Calculated properties

## initially clean m-ZrO2(-111) after O → 2 F exchange at 3.0 O sites per nm², 1.33 nm² cell
RPBE//r²SCAN+rVV10 results
shift of the vacuum level from the unmodified surface, relative to the potential deep in the slab: 0.57 eV

## a rearranged form of amorphous InGaZnO4 with OH, after adsorbing 1.7 HF per nm², 1.16 nm² cell
r²SCAN+rVV10 results
remark: a rebuilt layer, which a real surface needn't reach; one patch of a glass that a learned potential made
shift of the vacuum level from the unmodified surface, relative to the potential deep in the slab: 0.01 eV

## H-terminated Si(100)-(2×1), one H per dimer atom, after substituting Cl for 1.7 H per nm², 1.18 nm² cell
r²SCAN+rVV10 results
remark: this method missed its lab check on level shifts
shift of the vacuum level from the unmodified surface, relative to the potential deep in the slab: 0.38 eV

## initially unpassivated, dimerized germanium (100) in the buckled p(2×2) structure, after adsorbing 4.7 fluorine atoms per nm², 1.28 nm² cell
HSE06//r²SCAN+rVV10 results
remark: r2SCAN+rVV10 missed its lab check on level shifts
shift of the vacuum level from the unmodified surface, relative to the potential deep in the slab: 1.82 eV

## fluorinated rutile SnO2(110), with 4.7 terminal F and 4.7 bridging F per nm², after adsorbing 1.6 HF per nm², 1.29 nm² cell
RPBE//r²SCAN+rVV10 results
remark: sensitive to the slab's thickness
shift of the vacuum level from the unmodified surface, relative to the potential deep in the slab: 0.00 eV

## reconstructed fluorinated rutile TiO2(110) surface bearing both bridging and terminal F, with 0.9 HF adsorbed per nm², 1.15 nm² cell
r²SCAN+rVV10 results
remark: sensitive to the slab's thickness
shift of the vacuum level from the unmodified surface, relative to the potential deep in the slab: -0.06 eV

## initially bare α-Al2O3(0001), after replacing 7.3 O per nm² by 2 Cl each, 1.37 nm² cell
r²SCAN+rVV10 results
remark: a rebuilt layer, which a real surface needn't reach
shift of the vacuum level from the unmodified surface, relative to the potential deep in the slab: 3.76 eV

## GaN(10-10), starting from the clean surface, with 1.0 N per nm² each exchanged for 3 Cl, 0.99 nm² cell
HSE06//r²SCAN+rVV10 results
shift of the vacuum level from the unmodified surface, relative to the potential deep in the slab: 1.29 eV

## diamond(100)(2×1) + 23.7 H/nm², adsorbed on the bare symmetric-dimer surface, 1.01 nm² cell
rev-vdW-DF2//r²SCAN+rVV10 results
remark: a rebuilt layer, which a real surface needn't reach; r2SCAN+rVV10 missed its lab check on level shifts; r2SCAN+rVV10's magnetism here may be an artefact
shift of the vacuum level from the unmodified surface, relative to the potential deep in the slab: -2.79 eV

## hydroxylated wurtzite ZnO(0001) bearing 5.6 μ-OH per nm², after F replaced 0.9 OH per nm², 1.08 nm² cell
r²SCAN+rVV10 results
remark: the polar slab has an unscreened field
shift of the vacuum level from the unmodified surface, relative to the potential deep in the slab: 0.45 eV

## initially bare monoclinic HfO2(-111), after adsorbing 5.3 HBr per nm², 1.31 nm² cell
RPBE//r²SCAN+rVV10 results
remark: a rebuilt layer, which a real surface needn't reach
shift of the vacuum level from the unmodified surface, relative to the potential deep in the slab: 1.32 eV

## (111) surface of cubic bixbyite In2O3, initially clean, after substitution of 2 F for each of 10.1 O atoms per nm², 1.78 nm² cell
HSE06//r²SCAN+rVV10 results
remark: a rebuilt layer, which a real surface needn't reach
shift of the vacuum level from the unmodified surface, relative to the potential deep in the slab: 1.41 eV